First-principles data

| Compound | Space group | Case | Theory | Remark | Luminescence band width at 0 K for capture of an electron by the defect with charge -1 [eV] |
|---|---|---|---|---|---|
| monoclinic ZrO2 | P21/c | Fe-on-Zr substitution (Fe_{Zr}), net spin 5 μB at charge -1 and 4 μB at charge -2 | DD-r²SCAN | such values missed their lab check | 0.57 |